Task: estimate the DFT-PBEsol result for RbYS2 (R-3m).
Answer: mean electron mass 0.53 electron masses

Task: estimate the DFT-PBE result for wurtzite ZnO (P63mc).
Answer: mean electron mass 0.15 electron masses
In experiments on ZnO (P63mc), the electron mass is 0.27 m_e (mean value).

Q: What does RPBE give for CsSnP (No. 129)?
A: The mean electron mass is 1.25 electron masses.

Q: What does DFT (LDA) give for rutile SnO2 (-0.8% (001) biaxial strain)?
A: The mean electron mass is 0.18 electron masses.
In experiments on unstrained SnO2 (P42/mnm), the electron mass is 0.3 m_e (density-of-states).

Task: estimate the DFT-PBEsol result for delafossite CuInO2.
Answer: mean electron mass 0.51 electron masses

Q: What does DFT-PBEsol give for AlBAs2 (No. 115) (remark: doubtful)?
A: The mean electron mass is 0.40 electron masses.

Task: estimate the DFT-PBEsol result for ceria (CeO2) (-0.75% (001) biaxial strain) (remark: doubtful).
Answer: mean electron mass 3.07 electron masses

Task: estimate the WC result for matlockite-type CaFCl.
Answer: mean electron mass 0.63 electron masses